Compound	Case	Method	Remark	Quadrupole coupling C_Q of ⁶⁷Zn [MHz]
amorphous-phase InGaZnO₄	Zn atom (bonded to 3 O; to 4 O without the defect; 1.66 Å from the defect) at an O vacancy (charge 0; the missing O was bonded to 1 Ga and 3 Zn; nearest metals Zn at 1.7 Å, Zn at 1.8 Å, Ga at 1.8 Å, Zn at 2.6 Å and In at 3.4 Å)	HSE06 on r2SCAN geometries	such values missed their lab check; a learned potential made the glass	17.3